Q: What does GGA-PBE give for an In<sub>3</sub>AsSb<sub>2</sub>(11-20) slab (space group P3m1) (9.0 Å film) (remark: doubtful: it includes the strain energy of another functional's geometry)?
A: The specific surface energy is 0.4 J/m².

Q: What does RPBE give for an YTaC<sub>2</sub>(11-20) slab (space group R-3m) (9.7 Å film) (remark: doubtful: it includes the strain energy of another functional's geometry)?
A: The specific surface energy is 2.1 J/m².

Q: What does GGA-PBE give for a β-AlGaO<sub>3</sub>(100) slab (20.9 Å film)?
A: The specific surface energy is 0.6 J/m².

Q: What does SevenNet-0 (machine-learned potential) give for a Pb<sub>5</sub>Se<sub>2</sub>Te<sub>3</sub>(010) slab (space group C2/m) (12.6 Å film)?
A: The specific surface energy is 0.1 J/m².

Q: What does MACE-MPA-0 (machine-learned potential) give for the (100) surface of RbAlO2 (space group Pna21) (8.5 Å film)?
A: The specific surface energy is 0.7 J/m².

Task: estimate the TPSS result for a RbAu(110) slab (space group Pm-3m) (14.8 Å film) (remark: doubtful: it includes the strain energy of another functional's geometry).
Answer: specific surface energy 0.1 J/m²

Q: What does PET-OMAD-S+D3(BJ) (machine-learned potential) give for a Ga<sub>4</sub>PAs<sub>3</sub>(010) slab (space group Cm) (6.0 Å film)?
A: The specific surface energy is 1.0 J/m².

Q: What does PBE+D3 give for an In<sub>5</sub>P<sub>3</sub>Sb<sub>2</sub>(100) slab (space group I-4m2) (6.5 Å film) (remark: doubtful: it includes the strain energy of another functional's geometry)?
A: The specific surface energy is 0.7 J/m².